Simulation summary

According to LAK on r2SCAN geometries, an In atom (bonded to 5 O; 3.81 Å from the defect) at interstitial H (charge -1; as H on metal; nearest metals Ga at 1.6 Å, In at 2.0 Å, Ga at 2.9 Å, Ga at 3.1 Å and Ga at 3.1 Å) in a-InGaZnO4 (low density, 5.24 g/cc) (remark: such values missed their lab check, which had only other elements; a learned potential made the glass; usually not the lowest form at this charge; the sign means little, as η is near 1) has a quadrupole coupling C_Q of ¹¹⁵In of 193 MHz.